Task: estimate the HSE06 on r2SCAN geometries result for an O atom (bonded to 1 Ga and 3 Zn; 3.29 Å from the defect) at an O vacancy (charge 0; the missing O was bonded to 1 In, 1 Ga and 1 Zn; nearest metals Ga at 1.4 Å, In at 1.8 Å, Zn at 2.5 Å, In at 3.5 Å and In at 3.5 Å) in amorphous mixed oxide of indium, gallium and zinc in the atomic proportions 1:1:4 (remark: such values missed their lab check; a learned potential made the glass).
Answer: ¹⁷O C_Q -2.30 MHz

Task: estimate the r²SCAN result for the 108 O atoms in Ga₂O₃ with an amorphous structure (undefected host, quenched structure no. 1) (remark: such values missed their lab check; a learned potential made the glass).
Answer: mean absolute ¹⁷O quadrupolar coupling constant C_Q over all sites 5.11 MHz, ¹⁷O QCC C_Q (mean magnitude over the 98 oxygen atoms coordinated to 3 metal centers) 5.26 MHz and ¹⁷O QCC C_Q (mean magnitude over the 9 oxygen atoms coordinated to 4 metal centers) 3.22 MHz

Q: What does r²SCAN give for Al-terminated CsCl-type NiAl(111) with one adsorbed O atom per cell (128 Å² surface cell) (remark: not checked against measurements)?
A: The share of surface-reflected electrons that conserve k∥ is 0.78 and the proportion of electrons scattered into another band on reflection is 0.09.

Task: estimate the r2SCAN on HSE06 geometries result for the complex formed by a vacant carbon site and a vacant carbon site (VC–VC) in 4H-SiC [P6₃mc] (4H polytype, charge +1, spin 1/2, on the hexagonal site of C and the quasi-cubic site of C, about Cs symmetry, nucleus: C with 4 Si at 1.87 to 1.90 Å, 1.88 Å from the atom with the most spin, mean of 2 alike) (remark: in a test radical the isotropic part was over 25% off the all-electron value).
Answer: ¹³C Fermi contact term a 7.41 MHz and axial component b of the carbon-13 hyperfine tensor (A∥ = a + 2b) 1.91 MHz

Q: What does RPBE on rescaled r2SCAN geometries give for an isolated [0001] nanowire with a diameter of 1.56 nm, made of MoP [P6̄m2] (42 atoms per unit cell, composition Mo₂₁P₂₁) (remark: functionals differ widely on its moments; its moments gain little, and may vanish with more k-points)?
A: The maximum atomic magnetic moment is 0.36 μ_B, the lowest site magnetic moment (largest moment taken as positive) is -0.03 μ_B and the net magnetic moment per 42-atom cell (sum of atomic moments) is 0.80 μ_B.

Task: estimate the LAK on r2SCAN geometries result for an O atom (bonded to 1 In, 1 Ga and 1 Zn; 2.50 Å from the defect) at interstitial H (charge -1; as a hydroxyl; nearest metals Ga at 2.4 Å, In at 2.6 Å, Ga at 2.7 Å, Ga at 2.9 Å and Zn at 3.1 Å) in InGaZnO₄ quenched into the amorphous state at 3 K ps⁻¹ (remark: such values missed their lab check; a learned potential made the glass; metals trap two of the electrons, and in HSE06 such forms are almost never as stable as charge +1).
Answer: ¹⁷O C_Q -4.83 MHz

Q: What does HSE06 give for N-doped Pca2₁ ZrO₂ with N substituting on 3.12% of the anion sublattice and compensating O vacancies on 1.56% of O sites (unstressed Zr₃₂O₆₁N₂ supercell, single-domain, long axis labelled 1, positive 3 along the polarization relative to the fluorite parent phase) (remark: not checked against measurements)?
A: The d33 is -0.8 pm/V, the d31 is -3.3 pm/V, the d32 is -2.4 pm/V, the d15 is -3.1 pm/V, the d24 is 7.4 pm/V and the clamped-film piezoelectric coefficient d33,f along c is -2.51 pm/V.

Task: estimate the r2SCAN-D4//ωB97X-D3(BJ) result for fragmentation of a free Pd(OAc) molecule into Pd⁺ + OAc⁻ by inelastic electron scattering (remark: not checked against measurements).
Answer: reaction threshold energy from thermochemistry at 0 K 8.47 eV

Q: What does HSE06 on r2SCAN geometries give for an O atom (bonded to 3 In and 1 Ga; 2.78 Å from the defect) at an O vacancy holding one H (charge +1; as H on metal; the missing O was bonded to 3 In and 1 Zn; nearest metals In at 2.1 Å, In at 2.3 Å, Zn at 2.3 Å, In at 2.4 Å and Zn at 3.2 Å) in amorphous mixed oxide of indium, gallium and zinc in the atomic proportions 4:2:3 (remark: such values missed their lab check; a learned potential made the glass)?
A: The ¹⁷O C_Q is 2.06 MHz.

Task: estimate the rev-vdW-DF2 result for the reaction Mo((CH3)3CN)(N(CH3)2)2* → Mo((CH3)3CN)(N(CH3)2)* + N(CH3)2* on Si-terminated Mo3Si(110) (remark: this method puts whole depositions too far uphill).
Answer: reaction energy E_rxn, non-interacting separate adsorbates -0.63 eV

Task: estimate the r2SCAN + SOC + a Boltzmann size-effect model result for L12 NbRu₃ (monocrystalline, zero surface specularity, mean over crystallographic orientations) (remark: not checked against measurements; its bulk resistivity comes from a calculation that missed its lab check).
Answer: film resistivity ρ at t = 5 nm, T = 295 K 18.6 μΩ cm, film resistivity ρ at t = 10 nm, T = 295 K 15.9 μΩ cm, film resistivity ρ at t = 20 nm, T = 295 K 14.5 μΩ cm and film resistivity ρ at t = 50 nm, T = 295 K 13.7 μΩ cm

Task: estimate the r2SCAN ΔSCF result for a Ta atom (bonded to 5 C at 2.05 to 2.31 Å; in the electrode's outer plane) in a stack of monoclinic HfO2(001) between TaC(001) electrodes (remark: atoms' shifts narrowly missed their lab check; one small model of the interface).
Answer: Ta 4f chemical shift with respect to TaF₅ vapour (solid's binding energy from the Fermi level, vapour's from the vacuum level) -12.21 eV and relative Ta 4f binding energy (mean line inside the electrode set to zero) -0.23 eV

Q: What does r²SCAN give for an O atom (bonded to 2 In, 1 Ga and 1 Zn; 3.64 Å from the defect) at interstitial H (charge -1; as H on metal; nearest metals Zn at 1.8 Å, In at 1.9 Å, Zn at 2.9 Å, Ga at 3.0 Å and Zn at 3.2 Å) in amorphous mixed oxide of indium, gallium and zinc in the atomic proportions 1:1:2 (remark: not checked against measurements; a learned potential made the glass; usually not the lowest form at this charge; without the cell's charged background, about 0.2 eV higher per unit of positive charge; with the core hole its sign may differ)?
A: The initial-state O 1s binding energy relative to the average for oxygen in the defect-free film is -0.41 eV and the change in the atom's initial-state O 1s binding energy on introducing the defect is -0.09 eV.

Task: estimate the rev-vdW-DF2 result for the band of the bend of OH bonded to two Al (the highest in wavenumber of 3 such; one mode per cell) at the reacting site after the step O-H* + SiMe3(NMe2) → O-SiMe3* + HNMe2 on hydroxyl-covered (0001) face of alpha-Al₂O₃ with 15.3 bridged OH groups/nm² (slab model with a cell area of 1.4 nm²) (remark: such values missed their lab check in r2SCAN+rVV10; the product may have lower forms).
Answer: harmonic vibrational wavenumber ν̃ 1073 cm⁻¹

Q: What does ωB97M(2)//PBE0-D3(BJ) give for the gas-phase reaction [InMe2(OtBu)]2 → 2 InMe2(OtBu) (remark: not checked against measurements)?
A: The reaction enthalpy for dissociation at 298 K is 222.2 kJ/mol.

Q: What does PBEsol on r2SCAN+rVV10 geometries give for an O vacancy at the 180° domain wall on (010) in polar orthorhombic (Pca2₁) Hf₀.₅Zr₀.₅O₂ (for a defect in the +2 charge state on the 4-fold oxygen site at (0.25, 0.25, 0.25) of the nonpolar parent cell, one per 53 Å² of wall, cation layers alternating along c, tetragonal distortion unreversed, polar layers in registry, wall advancing without O leaving its cation tetrahedron) (remark: not checked against measurements)?
A: The DW migration barrier, defect-free, same wall area is 0.127 eV.